DFT results

amorphous InGaZnO4, In atom (with a share of the trapped electrons; neighbours O at 2.11, 2.18, 2.49 and 2.52 Å; nearest metal Ga at 2.72 Å; 3.25 Å from the defect) at interstitial H (charge -1; as a hydroxyl; nearest metals Ga at 2.6 Å, Zn at 2.6 Å, Zn at 2.7 Å, In at 3.0 Å and Ga at 3.2 Å) by LAK on r2SCAN geometries (remark: such values missed their lab check, which had only other elements; a learned potential made the glass; it may ionize in a larger cell; metals trap two of the electrons, and in HSE06 such forms are almost never as stable as charge +1; includes a lasting rearrangement of the glass) => C_Q (e²qQ/h) of ¹¹⁵In -385 MHz, asymmetry η$_{Q}$ of the quadrupole coupling tensor 0.70
Si(100)-(2×1) slab fully Br-capped at the dimers, one Br per dimer atom, etch step (*Si)SiBr3 + *Si-Br → *Si-*Si + SiBr4(g), where the two that stay were already bonded before the step (SiBr4 leaving, with a neighbour's Br; once the site has reacted with 2 HBr), A = 1.18 nm² per surface cell by HSE06-D3(BJ)//r2SCAN+rVV10 (remark: r2SCAN+rVV10 missed its lab check on barriers; includes the strain of a crowded layer) => reaction barrier 0.89 eV, reverse activation energy from the adsorbed products 0.65 eV, E$_{a}$,overall (largest rise from any state to a later one, incl. desorption) 1.07 eV